Simulation summary

melt-quenched amorphous InGaZnO4 (quench rate 270 K/ps), O atom (bonded to 1 In, 1 Ga and 1 Zn; 2.70 Å from the defect) at an O vacancy holding one H (charge +1; as H on metal; the missing O was bonded to 1 In, 1 Ga and 2 Zn; nearest metals Ga at 1.9 Å, Zn at 2.0 Å, In at 2.1 Å, Zn at 2.6 Å and Ga at 3.5 Å)
functional: r2SCAN
remark: such values missed their lab check; a learned potential made the glass
¹⁷O NMR quadrupolar coupling parameter C_Q: 4.58 MHz
EFG tensor asymmetry: 0.86